Relaxed structures from a DFT study of an O vacancy holding one H in amorphous Ga-Sn-Zn oxide (Ga:Sn:Zn = 1:2:4)

They can include metastable forms and reference structures, such as a clean host or a free molecule. Learned potentials proposed many of the starting structures, and made any amorphous part.

A periodic cell (Ga10O95Sn20Zn40), relaxed in r2SCAN:
165
Lattice="12.6784 0 0 0 12.6784 0 0 0 12.6784" pbc="T T T"
O 8.925 10.362 0.094
O 2.78 9.12 0.203
O 12.45 9.599 0.204
O 6.151 1.865 0.293
O 8.634 5.645 0.316
O 5.599 5.987 0.42
Zn 2.683 0.481 0.588
Zn 11.625 12.479 0.77
Zn 3.102 3.653 0.916
Zn 8.522 3.763 0.899
O 10.636 7.66 0.897
Zn 5.098 11.097 0.864
O 8.351 0.556 0.989
O 10.322 2.603 0.988
O 0.899 6.597 1.131
Sn 12.378 2.975 1.209
Zn 8.748 11.423 1.663
O 7.81 7.832 1.838
Sn 12.433 8.233 1.763
O 1.449 3.71 1.901
O 12.44 1.177 2.059
O 11.638 4.581 2.085
Ga 4.968 5.987 2.14
Zn 9.384 6.63 2.052
O 5.973 12.289 2.116
Sn 6.808 1.43 2.224
Zn 3.084 9.021 2.199
O 4.223 4.32 2.298
O 10.593 11.977 2.34
O 2.649 0.293 2.499
O 7.621 3.244 2.472
O 4.178 10.527 2.538
Zn 9.992 1.241 2.638
O 4.176 7.521 2.662
O 1.266 8.972 2.81
Sn 0.67 5.345 2.89
O 11.087 9.199 3.08
Ga 1.001 0.551 3.274
O 4.985 1.629 3.281
O 11.989 6.879 3.293
O 8.171 10.532 3.269
Ga 7.747 8.76 3.404
O 9.212 5.398 3.466
O 6.215 6.029 3.491
Sn 4.438 12.28 3.474
O 8.07 0.763 3.799
Ga 4.633 3.348 3.752
Zn 10.662 4.222 3.803
O 2.162 6.013 4.005
Sn 11.263 10.913 4.013
O 10.442 2.326 4.223
O 0.418 11.677 4.172
Zn 5.04 7.444 4.389
Zn 1.604 7.827 4.36
Sn 7.563 4.96 4.47
O 1.008 1.764 4.603
O 12.486 4.507 4.65
O 9.009 8.014 4.644
O 6.457 8.664 4.744
O 6.151 3.562 4.775
Sn 11.028 7.771 4.832
Sn 7.859 11.658 4.936
O 5.886 11.9 4.946
O 9.956 11.974 5.074
Zn 8.722 1.988 5.204
O 3.339 12.437 5.234
O 3.556 3.396 5.314
Zn 12.059 2.367 5.397
Zn 1.919 11.066 5.367
Zn 2.661 1.622 5.474
O 2.214 9.2 5.511
Zn 2.915 5.303 5.634
O 11.355 9.603 5.686
O 8.531 3.767 5.892
O 0.205 7.332 5.854
O 10.561 6.151 6.05
O 4.196 6.787 6.038
O 7.347 6.144 6.201
Zn 5.277 2.88 6.309
Sn 7.713 8.254 6.329
O 8.158 10.236 6.341
Sn 12.433 5.412 6.492
Zn 4.963 11.826 6.612
O 8.358 0.601 6.72
Zn 3.588 8.504 6.691
O 11.627 0.868 6.806
Ga 10.095 12.522 6.843
Zn 0.708 8.969 6.956
O 12.296 3.441 7.104
O 1.74 5.259 7.242
O 5.141 1.365 7.42
O 2.13 1.544 7.385
Zn 5.532 6.392 7.42
O 4.248 10.172 7.435
O 1.423 11.043 7.379
Zn 0.712 0.123 7.546
Ga 7.717 4.273 7.457
O 5.774 4.388 7.516
Zn 10.355 9.52 7.459
Zn 1.53 3.36 7.767
Zn 9.804 6.247 7.891
O 6.371 8.101 7.92
O 9.095 8.062 7.887
O 6.233 11.778 8.127
O 10.299 11.329 8.169
O 2.32 8.369 8.288
Zn 11.665 1.944 8.436
O 12.092 9.125 8.394
Sn 7.041 0.817 8.54
Ga 3.602 1.17 8.474
O 11.67 5.875 8.486
O 7.558 2.729 8.585
Zn 5.939 9.942 8.676
Sn 2.758 10.363 8.844
O 8.421 5.254 8.856
Zn 2.344 6.5 8.909
Ga 4.846 3.965 9.029
O 4.139 5.689 9.159
O 12.583 0.279 9.314
O 3.347 12.3 9.342
Zn 12.111 10.916 9.386
O 3.604 2.724 9.468
Zn 7.75 7.885 9.549
O 0.962 3.423 9.609
Zn 12.309 7.678 9.564
O 10.816 3.05 9.691
Zn 9.15 11.198 9.763
O 7.57 9.931 9.883
Sn 12.187 4.676 10.014
O 8.381 0.289 10.075
Zn 7.821 3.907 10.194
O 4.373 9.947 10.18
O 0.903 6.25 10.335
O 1.294 10.361 10.277
O 5.846 1.015 10.361
O 5.76 4.015 10.677
O 10.708 10.473 10.662
O 6.492 6.777 10.764
Zn 4.739 11.965 10.751
O 11.036 7.504 10.95
Zn 2.165 3.155 11.037
Zn 0.135 0.678 11.119
Sn 4.769 5.784 11.188
O 3.489 7.296 11.264
Zn 4.926 2.348 11.547
O 8.52 8.183 11.544
Sn 10.483 2.462 11.599
O 8.466 2.785 11.648
O 11.205 4.533 11.749
Ga 4.242 8.894 11.695
Ga 7.393 9.991 11.734
O 10.907 0.534 11.789
Sn 7.42 0.756 11.832
O 3.082 4.78 11.937
O 0.16 2.501 12.002
Sn 10.401 9.099 12.021
O 6.412 11.598 11.999
Zn 1.847 6.444 12.131
Zn 10.374 6.176 12.175
Sn 1.571 10.527 12.225
O 3.506 11.64 12.339
O 3.164 2.113 12.365
O 5.936 8.971 12.523
Sn 7.212 7.153 12.675
O 0.832 12.311 12.668

A periodic cell (Ga10HO94Sn20Zn40, charge +1), relaxed in r2SCAN:
165
Lattice="12.6784 0 0 0 12.6784 0 0 0 12.6784" pbc="T T T"
Sn 7.13 7.081 0.019
O 3.183 9.532 0.329
Zn 2.486 0.61 0.538
O 5.543 5.862 0.523
O 8.236 0.45 0.643
O 10.715 7.584 0.715
Zn 11.541 12.646 0.718
O 10.231 2.801 0.813
Zn 4.631 11.152 0.871
Zn 3.011 3.579 1.027
O 0.832 6.578 1.239
Sn 12.221 3.036 1.282
Zn 8.861 11.394 1.389
Zn 9.011 4.144 1.521
Sn 12.429 8.277 1.661
O 7.852 7.631 1.804
Sn 6.824 1.343 1.935
O 7.301 3.283 1.867
O 1.308 3.745 1.916
O 5.796 12.298 1.887
O 12.345 1.251 2.144
Ga 4.838 5.88 2.214
O 10.545 12.053 2.224
O 11.51 4.596 2.269
Zn 9.737 6.941 2.286
Zn 3.107 9.008 2.305
O 2.675 0.519 2.432
O 4.14 4.212 2.382
O 11.042 9.465 2.497
O 4.312 7.542 2.657
O 3.967 10.653 2.71
O 1.252 8.94 2.787
Sn 0.617 5.381 2.952
O 8.126 10.599 3.034
Zn 10.16 0.986 3.21
O 5.184 1.693 3.208
O 9.083 5.254 3.16
Ga 7.771 8.832 3.175
Ga 1.047 0.647 3.26
O 11.792 6.991 3.329
Sn 4.452 12.437 3.438
O 8.112 0.825 3.549
Ga 5.034 3.423 3.8
O 5.912 5.534 3.757
Sn 11.381 10.847 3.795
O 2.15 6.065 4.046
O 0.486 11.706 4.031
Zn 10.667 4.377 4.13
O 9.116 7.925 4.242
O 10.359 2.429 4.444
Zn 5.078 7.403 4.405
Zn 1.498 7.844 4.376
Sn 7.677 5.026 4.594
O 6.549 8.602 4.561
O 1.098 1.764 4.658
O 12.655 4.451 4.694
Sn 7.905 11.733 4.732
O 5.94 11.917 4.808
O 10.079 12.025 4.826
O 6.666 3.246 4.881
Zn 8.421 2.149 5.119
Sn 10.948 7.621 5.1
O 3.384 12.546 5.202
O 3.906 3.46 5.322
Zn 1.994 11.123 5.254
Zn 12.146 2.357 5.425
O 11.461 9.579 5.414
Zn 2.795 1.829 5.487
H 8.836 3.973 5.534
O 2.181 9.226 5.469
Zn 3.055 5.259 5.613
O 10.568 5.694 5.788
O 0.129 7.286 5.957
O 7.518 6.296 6.119
O 4.303 6.813 6.073
Sn 7.863 8.338 6.1
O 8.343 10.261 6.051
O 8.342 0.555 6.387
Zn 5.648 2.995 6.529
Sn 12.557 5.308 6.544
Zn 4.962 11.799 6.465
Zn 3.574 8.492 6.609
Ga 10.102 12.562 6.636
O 11.658 0.832 6.747
Zn 0.731 9.047 6.895
O 9.686 7.938 6.961
O 12.431 3.352 7.145
O 1.851 5.247 7.239
O 5.154 1.276 7.294
Zn 5.832 6.353 7.26
Zn 10.53 9.655 7.28
O 1.528 11.149 7.269
O 2.144 1.656 7.379
O 4.307 10.122 7.36
Zn 0.781 0.207 7.466
O 5.633 4.516 7.646
Zn 9.704 6.04 7.662
O 6.692 8.096 7.847
O 6.387 11.615 7.85
O 10.203 11.396 8.041
O 7.536 2.582 8.104
Zn 1.575 3.42 8.107
O 2.298 8.425 8.203
Sn 6.978 0.706 8.332
O 11.61 5.872 8.258
O 12.177 9.427 8.326
Ga 3.642 1.213 8.391
Zn 11.646 2.003 8.362
Zn 5.959 9.907 8.6
Sn 2.787 10.389 8.734
Zn 2.333 6.555 8.784
Ga 4.754 4.104 9.131
O 8.74 5.264 9.19
O 3.381 12.295 9.21
O 12.62 0.37 9.282
Ga 8.572 3.418 9.313
Zn 11.942 11.167 9.285
O 3.517 2.764 9.408
O 3.919 5.714 9.424
O 10.3 2.684 9.459
Zn 7.418 7.763 9.665
Zn 9.095 11.06 9.657
O 0.725 3.984 9.774
O 8.284 0.134 9.857
Zn 0.122 8.489 9.897
O 7.549 9.775 9.923
O 5.762 1.019 10.104
Sn 12.143 5.55 10.125
O 4.412 9.913 10.118
O 1.365 10.221 10.236
O 1.074 6.755 10.357
O 11.226 7.411 10.578
O 10.659 10.299 10.581
Zn 4.68 11.959 10.65
O 5.488 4.013 10.909
O 6.19 6.842 10.858
Zn 0.069 0.733 11.118
Zn 9.292 5.765 11.075
O 8.31 2.735 11.156
Zn 1.763 3.408 11.238
Zn 4.593 2.209 11.3
O 8.63 7.639 11.332
O 10.854 4.64 11.354
Sn 4.515 5.765 11.368
Sn 7.325 0.76 11.533
Sn 10.419 2.566 11.486
O 3.433 7.394 11.614
O 10.84 0.619 11.713
Ga 4.375 8.906 11.676
Ga 7.26 10.114 11.726
Sn 10.314 8.774 11.816
O 6.274 11.648 11.823
O 12.654 2.6 12.033
O 2.828 4.876 12.164
Sn 1.662 10.571 12.18
O 3.365 11.905 12.165
O 2.925 2.215 12.288
Zn 1.767 6.59 12.265
Zn 6.9 3.744 12.52
O 6.045 8.937 12.545
O 0.127 9.306 12.598
O 0.721 12.296 12.64
O 6.033 1.892 12.667
O 8.188 5.291 12.677
O 8.839 10.045 12.668

A periodic cell (Ga10HO94Sn20Zn40, charge +1), relaxed in HSE06:
165
Lattice="12.6784 0 0 0 12.6784 0 0 0 12.6784" pbc="T T T"
Sn 7.126 7.074 0.016
O 3.24 9.568 0.318
Zn 2.474 0.623 0.546
O 5.533 5.892 0.528
O 8.221 0.435 0.639
O 10.728 7.63 0.705
Zn 11.566 12.653 0.729
O 10.242 2.82 0.803
Zn 4.61 11.157 0.882
Zn 2.996 3.6 1.052
O 0.805 6.576 1.242
Sn 12.219 3.041 1.287
Zn 8.878 11.385 1.389
Zn 9.001 4.145 1.518
Sn 12.45 8.294 1.642
O 7.306 3.253 1.845
O 7.865 7.647 1.782
Sn 6.821 1.328 1.925
O 1.287 3.767 1.923
O 5.776 12.306 1.885
O 12.371 1.263 2.134
Ga 4.848 5.878 2.221
O 10.558 12.057 2.227
O 11.504 4.59 2.272
Zn 9.755 6.96 2.284
Zn 3.129 9.012 2.299
O 2.678 0.535 2.443
O 4.162 4.211 2.391
O 11.09 9.492 2.477
O 4.296 7.522 2.679
O 3.942 10.677 2.727
O 1.27 8.923 2.771
Sn 0.588 5.393 2.952
O 8.122 10.596 3.031
Zn 10.136 0.969 3.226
O 5.2 1.687 3.214
O 9.073 5.261 3.15
Ga 7.78 8.829 3.169
Ga 1.05 0.649 3.269
O 11.781 7.004 3.323
Sn 4.452 12.445 3.442
O 8.098 0.807 3.536
O 5.936 5.54 3.747
Ga 5.039 3.41 3.805
Sn 11.39 10.848 3.794
O 2.111 6.061 4.047
O 0.485 11.705 4.028
Zn 10.653 4.373 4.129
O 9.129 7.934 4.23
O 10.341 2.425 4.448
Zn 5.104 7.39 4.407
Zn 1.478 7.85 4.371
Sn 7.683 5.03 4.585
O 6.566 8.595 4.552
O 1.087 1.756 4.671
O 12.635 4.459 4.693
Sn 7.898 11.726 4.723
O 5.939 11.913 4.794
O 10.08 12.004 4.815
O 6.668 3.259 4.887
Zn 8.398 2.128 5.113
Sn 10.944 7.617 5.094
O 3.388 12.551 5.198
O 3.909 3.461 5.321
Zn 1.998 11.115 5.258
Zn 12.13 2.35 5.432
O 11.45 9.568 5.393
Zn 2.785 1.828 5.498
H 8.843 4.006 5.518
O 2.174 9.215 5.477
Zn 3.038 5.267 5.603
O 10.567 5.703 5.785
O 0.108 7.281 5.959
O 8.319 10.258 6.032
O 7.515 6.308 6.09
O 4.307 6.811 6.069
Sn 7.868 8.34 6.091
O 8.343 0.529 6.358
Zn 5.637 3.013 6.536
Sn 12.545 5.307 6.535
Zn 4.971 11.805 6.458
Zn 3.576 8.493 6.61
Ga 10.09 12.541 6.623
O 11.641 0.816 6.753
O 9.679 7.937 6.946
Zn 0.753 9.016 6.919
O 12.411 3.357 7.145
O 1.828 5.25 7.23
Zn 5.842 6.339 7.236
O 5.153 1.291 7.314
Zn 10.564 9.634 7.275
O 1.541 11.152 7.276
O 2.146 1.671 7.399
O 4.309 10.128 7.357
Zn 0.788 0.209 7.482
O 5.644 4.511 7.686
Zn 9.711 6.039 7.659
O 6.701 8.097 7.83
O 6.39 11.632 7.849
O 10.196 11.373 8.026
O 7.569 2.549 8.1
Zn 1.544 3.432 8.109
O 2.319 8.427 8.21
O 11.613 5.863 8.253
O 12.195 9.422 8.339
Sn 6.954 0.71 8.358
Ga 3.641 1.222 8.405
Zn 11.625 1.986 8.353
Zn 5.966 9.913 8.58
Sn 2.798 10.391 8.727
Zn 2.321 6.554 8.8
Ga 4.751 4.11 9.16
O 8.748 5.235 9.179
O 3.393 12.291 9.198
O 12.613 0.36 9.287
Ga 8.588 3.395 9.312
Zn 11.926 11.165 9.275
O 3.537 2.755 9.435
O 10.308 2.667 9.477
O 3.895 5.7 9.456
Zn 9.093 11.055 9.646
Zn 7.385 7.77 9.665
O 0.731 4.011 9.786
O 8.268 0.126 9.864
Zn 0.117 8.514 9.948
O 7.549 9.771 9.922
O 5.767 1.016 10.112
Sn 12.135 5.559 10.116
O 4.421 9.912 10.11
O 1.405 10.224 10.239
O 1.053 6.76 10.366
O 11.211 7.407 10.578
O 10.657 10.278 10.586
Zn 4.678 11.951 10.651
O 5.476 4.027 10.937
O 6.178 6.834 10.864
Zn 0.063 0.732 11.124
Zn 9.274 5.745 11.061
O 8.321 2.72 11.153
Zn 4.587 2.215 11.316
Zn 1.76 3.433 11.26
O 10.855 4.64 11.329
O 8.612 7.624 11.329
Sn 4.504 5.773 11.387
Sn 7.323 0.747 11.536
Sn 10.427 2.572 11.492
O 3.434 7.403 11.625
O 10.848 0.638 11.731
Ga 4.394 8.902 11.661
Ga 7.257 10.111 11.721
Sn 10.271 8.755 11.796
O 6.28 11.643 11.816
O 12.65 2.614 12.045
O 2.828 4.896 12.187
Sn 1.703 10.582 12.17
O 3.36 11.929 12.162
O 2.921 2.235 12.311
Zn 1.76 6.606 12.272
Zn 6.909 3.723 12.503
O 6.061 8.921 12.526
O 0.226 9.284 12.589
O 8.838 10.044 12.65
O 0.732 12.282 12.63
O 6.04 1.872 12.66
O 8.174 5.29 12.669

A periodic cell (Ga10O95Sn20Zn40), relaxed in HSE06:
165
Lattice="12.6784 0 0 0 12.6784 0 0 0 12.6784" pbc="T T T"
O 8.927 10.336 0.087
O 2.792 9.146 0.191
O 12.463 9.581 0.193
O 6.152 1.831 0.273
O 8.624 5.644 0.316
O 5.602 6 0.424
Zn 2.668 0.487 0.586
Zn 11.632 12.509 0.778
Zn 3.093 3.66 0.935
Zn 8.509 3.745 0.876
O 10.628 7.674 0.9
Zn 5.073 11.113 0.862
O 8.34 0.53 0.965
O 10.339 2.594 0.991
O 0.872 6.6 1.132
Sn 12.376 2.975 1.226
Zn 8.784 11.414 1.645
O 7.789 7.816 1.838
Sn 12.425 8.238 1.759
O 1.43 3.738 1.899
Zn 9.36 6.615 2.049
O 12.473 1.185 2.059
O 11.631 4.575 2.092
Ga 4.977 5.988 2.144
O 5.961 12.286 2.115
Sn 6.812 1.402 2.198
Zn 3.093 9.017 2.189
O 4.241 4.319 2.303
O 7.624 3.186 2.428
O 10.603 11.995 2.352
O 2.66 0.323 2.506
O 4.151 10.553 2.541
Zn 9.966 1.25 2.661
O 4.176 7.513 2.668
O 1.267 8.954 2.791
Sn 0.646 5.358 2.888
O 11.109 9.219 3.078
O 8.167 10.529 3.245
Ga 1.014 0.551 3.285
O 5.015 1.627 3.28
O 11.968 6.891 3.288
Ga 7.756 8.76 3.393
O 9.175 5.383 3.476
O 6.202 6.007 3.513
Sn 4.438 12.292 3.471
Ga 4.694 3.35 3.744
O 8.072 0.754 3.791
Zn 10.65 4.23 3.812
O 2.131 6.014 4
Sn 11.27 10.92 4.014
O 10.428 2.336 4.24
O 0.419 11.674 4.166
Zn 5.052 7.447 4.388
Zn 1.583 7.833 4.355
Sn 7.564 5.013 4.537
O 1.004 1.75 4.622
O 12.475 4.521 4.649
O 9.021 8.03 4.637
O 6.472 8.668 4.73
O 6.199 3.564 4.78
Sn 11.03 7.777 4.831
Sn 7.857 11.655 4.893
O 5.893 11.902 4.926
O 9.949 11.959 5.069
Zn 8.705 1.998 5.209
O 3.346 12.441 5.22
O 3.596 3.399 5.295
Zn 12.05 2.356 5.407
Zn 1.929 11.062 5.37
Zn 2.671 1.638 5.47
O 2.209 9.193 5.515
Zn 2.909 5.305 5.616
O 11.349 9.6 5.673
O 8.526 3.785 5.928
O 0.19 7.331 5.854
O 10.567 6.16 6.039
O 4.203 6.787 6.04
O 7.35 6.21 6.194
Zn 5.287 2.902 6.312
Sn 7.723 8.296 6.318
O 8.134 10.266 6.308
Sn 12.426 5.413 6.485
Zn 4.979 11.803 6.593
O 8.364 0.625 6.737
Zn 3.577 8.497 6.7
O 11.611 0.856 6.814
Ga 10.076 12.51 6.837
Zn 0.723 8.957 6.964
O 12.286 3.448 7.103
O 1.726 5.257 7.221
O 5.161 1.384 7.43
O 2.147 1.558 7.385
Zn 5.588 6.393 7.369
O 4.24 10.171 7.435
O 1.432 11.05 7.381
Ga 7.742 4.19 7.519
O 5.81 4.388 7.542
Zn 10.39 9.511 7.464
Zn 0.725 0.134 7.56
Zn 1.508 3.362 7.774
Zn 9.787 6.247 7.869
O 6.388 8.119 7.907
O 9.099 8.074 7.86
O 6.234 11.776 8.114
O 10.286 11.318 8.162
O 2.324 8.374 8.299
Zn 11.642 1.927 8.436
O 12.109 9.121 8.401
Sn 7.033 0.799 8.547
Ga 3.619 1.179 8.47
O 11.661 5.861 8.48
O 7.559 2.695 8.638
Zn 5.932 9.946 8.68
Sn 2.759 10.37 8.836
O 8.438 5.227 8.861
Zn 2.344 6.497 8.914
Ga 4.855 3.979 9.043
O 4.129 5.679 9.188
O 12.586 0.274 9.318
O 3.354 12.3 9.316
Zn 12.113 10.911 9.397
O 3.623 2.727 9.468
Zn 7.737 7.898 9.546
O 0.965 3.438 9.622
Zn 12.293 7.664 9.568
O 10.833 3.035 9.705
Zn 9.154 11.187 9.763
O 7.566 9.926 9.894
Sn 12.177 4.668 10.001
O 8.358 0.267 10.079
Zn 7.812 3.912 10.234
O 4.361 9.948 10.174
O 0.89 6.239 10.33
O 1.314 10.372 10.277
O 5.841 0.996 10.358
O 5.755 4.023 10.694
O 10.708 10.459 10.669
O 6.488 6.764 10.771
Zn 4.722 11.962 10.75
Zn 2.196 3.186 11.028
O 11.024 7.509 10.953
Zn 0.125 0.685 11.125
Sn 4.766 5.788 11.201
O 3.491 7.293 11.281
Zn 4.926 2.337 11.545
O 8.515 8.171 11.545
Sn 10.501 2.47 11.612
O 8.487 2.77 11.653
O 11.189 4.543 11.719
Ga 4.241 8.893 11.685
Ga 7.386 9.983 11.739
O 10.907 0.547 11.793
Sn 7.413 0.731 11.824
O 0.128 2.514 12.019
O 3.089 4.792 11.954
Sn 10.394 9.089 12.018
O 6.41 11.585 12
Zn 1.833 6.438 12.13
Zn 10.368 6.18 12.178
Sn 1.567 10.524 12.218
O 3.494 11.651 12.335
O 3.159 2.127 12.372
O 5.936 8.956 12.506
Sn 7.211 7.15 12.669
O 0.833 12.297 12.662

A periodic cell (Ga10O95Sn20Zn40), relaxed in r2SCAN:
165
Lattice="12.6784 0 0 0 12.6784 0 0 0 12.6784" pbc="T T T"
O 8.848 9.992 0.015
O 0.734 12.212 0.045
O 6.088 2.035 0.203
O 2.991 9.272 0.246
O 5.485 5.801 0.435
Zn 2.52 0.485 0.521
O 8.213 0.466 0.845
O 10.246 2.8 0.806
Zn 2.891 3.492 0.784
O 10.742 7.558 0.772
Zn 4.912 11.179 0.833
Zn 11.543 12.654 0.828
Sn 12.215 3.038 1.223
O 0.931 6.623 1.175
Zn 8.906 11.394 1.373
Zn 9.028 4.127 1.457
Sn 12.472 8.306 1.656
O 1.3 3.742 1.814
O 7.792 7.47 1.773
O 5.733 12.52 1.941
O 12.416 1.266 2.103
Sn 6.855 1.472 2.144
Ga 4.67 5.853 2.066
O 3.898 4.211 2.158
O 11.564 4.643 2.204
Zn 3.139 9.057 2.22
Zn 9.743 6.919 2.273
O 2.717 0.496 2.43
O 7.442 3.396 2.388
O 10.5 12.149 2.371
O 4.355 7.552 2.518
O 11.138 9.581 2.462
O 4.151 10.619 2.568
O 1.308 8.992 2.757
Sn 0.712 5.405 2.863
O 8.066 10.535 2.929
Ga 7.756 8.764 3.043
O 9.162 5.237 3.132
Ga 1.068 0.631 3.227
O 11.926 7.041 3.284
Zn 9.973 1.017 3.433
O 5.223 1.795 3.468
Sn 4.432 12.411 3.459
Ga 4.605 3.478 3.648
O 8.05 0.707 3.659
O 5.597 5.236 3.683
Sn 11.347 10.91 3.851
O 2.265 6.105 3.967
Zn 10.791 4.396 4.055
Sn 7.5 4.789 4.131
O 9.204 7.982 4.079
O 0.466 11.747 4.084
Zn 4.997 7.426 4.288
Zn 1.566 7.88 4.333
O 6.557 8.497 4.424
O 1.137 1.782 4.592
O 10.387 2.509 4.553
O 0.136 4.482 4.59
Sn 7.865 11.602 4.643
O 5.91 11.831 4.825
Sn 11.006 7.649 5.015
O 9.988 12.039 4.983
O 7.19 3.195 5.222
O 3.371 12.514 5.196
O 3.796 3.424 5.292
Zn 12.206 2.3 5.38
O 11.45 9.6 5.409
Zn 1.939 11.151 5.351
Zn 2.758 1.731 5.545
O 2.244 9.248 5.458
Zn 3.098 5.303 5.62
O 10.706 5.705 5.587
O 7.548 6.125 5.703
Zn 8.837 2.456 5.878
O 0.198 7.333 5.896
Sn 7.899 8.181 5.933
O 4.351 6.841 5.974
O 8.234 10.162 5.985
Zn 5.631 2.836 6.291
Sn 12.652 5.357 6.433
Zn 3.659 8.508 6.585
Zn 5.077 11.815 6.557
O 9.711 7.825 6.811
Ga 10.083 12.548 6.826
O 8.456 0.785 6.908
O 11.594 0.921 6.899
Zn 0.813 9.008 6.918
O 12.578 3.403 6.98
Zn 5.954 6.203 7.006
O 9.494 3.724 7.215
O 1.906 5.272 7.204
O 5.174 1.194 7.282
O 5.491 4.428 7.331
Zn 10.54 9.511 7.303
O 1.516 11.148 7.318
O 2.122 1.599 7.418
Zn 9.721 5.77 7.398
O 4.39 10.112 7.379
Zn 0.661 0.232 7.685
O 6.788 7.915 7.692
Zn 11.141 2.636 7.932
Zn 1.638 3.421 8.037
O 6.452 11.62 7.986
O 10.194 11.232 8.069
O 11.618 5.793 8.158
O 2.397 8.379 8.167
O 12.197 9.268 8.316
Ga 3.646 1.154 8.389
Sn 7.018 0.725 8.518
Zn 6.053 9.815 8.571
O 7.023 2.727 8.709
Sn 2.827 10.357 8.739
Zn 2.502 6.505 8.772
Ga 8.61 3.619 8.859
Ga 5.071 3.909 8.994
O 8.634 5.492 9.189
O 3.417 12.246 9.229
O 4.073 5.532 9.272
O 3.671 2.708 9.365
Zn 11.949 10.96 9.351
O 10.092 2.577 9.479
Zn 7.548 7.439 9.51
O 0.142 12.624 9.493
O 0.693 3.889 9.665
Zn 9.047 10.971 9.661
Zn 0.184 8.373 9.893
O 7.554 9.588 9.895
O 8.247 0.017 10.036
Sn 12.157 5.483 10.034
O 4.454 9.882 10.124
O 1.45 10.013 10.248
O 5.743 0.868 10.338
O 1.122 6.644 10.257
O 11.28 7.311 10.617
O 10.603 10.175 10.558
Zn 4.7 11.861 10.691
O 6.26 6.715 10.786
O 5.549 3.927 10.868
Zn 1.745 3.277 11.089
Zn 9.355 5.745 11.067
Zn 0.01 0.679 11.164
Sn 4.543 5.667 11.208
Zn 4.623 2.177 11.311
O 10.855 4.552 11.253
O 8.308 2.523 11.408
O 3.468 7.304 11.389
O 8.666 7.585 11.391
Sn 10.333 2.475 11.463
Sn 7.329 0.715 11.732
Ga 4.321 8.854 11.661
Ga 7.288 9.97 11.693
O 10.812 0.553 11.815
Sn 10.36 8.709 11.849
O 12.652 2.546 11.986
O 2.812 4.795 11.969
O 6.313 11.513 12.003
O 2.895 2.063 12.163
Zn 6.979 3.72 12.239
Zn 1.82 6.557 12.17
Sn 1.62 10.498 12.169
O 3.412 11.733 12.229
O 6.014 8.834 12.511
O 0.003 9.287 12.545
Sn 7.099 6.996 12.633
O 8.181 5.203 12.657
